Computed values

At the r2SCAN meta-GGA level, Pb4Si7C (Pm, monoclinic) shows a density of electronic states g(E) within roughly 0.4 eV on either side of the Fermi level of 0.210 states/eV per atom.
At the AM05 level, Li5MnPt6 (Immm) (spins ferromagnetic) shows a density of electronic states g(E) within roughly 0.4 eV on either side of the Fermi level of 0.477 states/eV per atom, a spin polarisation near the Fermi level of 22.46 % and a largest on-site spin moment of 3.482 Bohr magnetons.
According to r²SCAN+D3(BJ), ScAl2B5N8 (P3m1) has a density of electronic states g(E) within roughly 0.4 eV on either side of the Fermi level of 0.086 states/eV per atom.
According to v2-sregTM, Ir2Rh4Al3Ga3 (Pmmm, orthorhombic) (uniaxial strain ∥ [100]: +2.4%, transverse dimensions constant) (remark: doubtful: the average over energy may be far from the value at the Fermi level itself, and can even change the other way) has a density of electronic states g(E) within roughly 0.4 eV on either side of the Fermi level of 0.359 states/eV per atom.
At the rMS-RPBEl level, La3TiAl2O9 (P-3m1, trigonal) shows a density of electronic states g(E) within roughly 0.4 eV on either side of the Fermi level of 0.236 states/eV per atom, a spin polarisation near the Fermi level of 78.76 % and a largest on-site spin moment of 0.699 Bohr magnetons.
At the DFT (PBEsol) level, Ag4Sn3Se8 (R-3m) shows a density of electronic states g(E) within roughly 0.4 eV on either side of the Fermi level of 0.305 states/eV per atom.
At the vdW-DF2 level, K2CoTe2 (Ibam) (no spin) (remark: doubtful: the average over energy may be far from the value at the Fermi level itself, and can even change the other way) shows a density of electronic states g(E) within roughly 0.4 eV on either side of the Fermi level of 0.954 states/eV per atom.
At the SCAN level, TaNb2Cu2Al7 (Cm, monoclinic) shows a density of electronic states g(E) within roughly 0.4 eV on either side of the Fermi level of 0.524 states/eV per atom.
At the DFT (PBEsol) level, ordered Ge2.5Si1.5C3 (Cm, monoclinic) ((001) plane strained biaxially by +2%, remaining dimensions unchanged) shows a density of electronic states g(E) within roughly 0.4 eV on either side of the Fermi level of 0.104 states/eV per atom and an avg. in-plane stress (+ = tension) of 6.899 GPa.
At the BEEF-vdW level, AuGa2 (Cmce, orthorhombic) shows a density of electronic states g(E) within roughly 0.4 eV on either side of the Fermi level of 0.310 states/eV per atom.
At the rev-vdW-DF2 level, Np4O4IBr3 (I4mm, tetragonal) (remark: doubtful) shows a density of electronic states g(E) within roughly 0.4 eV on either side of the Fermi level of 1.792 states/eV per atom and a spin polarisation near the Fermi level of 99.87 %.
At the SOGGA level, TiCo2Ge (P4/mmm, tetragonal) shows a density of electronic states g(E) within roughly 0.4 eV on either side of the Fermi level of 0.936 states/eV per atom.